- L21 TiCu$_2$Al, under 8 GPa pressure: PET-OMAD-S (machine-learned potential) aggregate compressional wave velocity V$_P$ 6.087 km s⁻¹, v$_t$ (polycrystal) 2.997 km s⁻¹, Debye temperature from elastic wave velocities 431.5 K
- NaH (space group Fm-3m): PET-OMAD-S (machine-learned potential) aggregate compressional wave velocity V$_P$ 5.680 km s⁻¹, v$_t$ (polycrystal) 3.551 km s⁻¹, Debye temperature from elastic wave velocities 485.8 K
- antiperovskite Na$_3$OI: MACE-MPA-0 (machine-learned potential) aggregate compressional wave velocity V$_P$ 4.608 km s⁻¹, v$_t$ (polycrystal) 2.843 km s⁻¹, Debye temperature from elastic wave velocities 335.7 K
- rock-salt CaS, (001) plane strained biaxially by +0.8%: PBEsol aggregate compressional wave velocity V$_P$ 6.530 km s⁻¹, v$_t$ (polycrystal) 3.929 km s⁻¹, Debye temperature from elastic wave velocities 457.4 K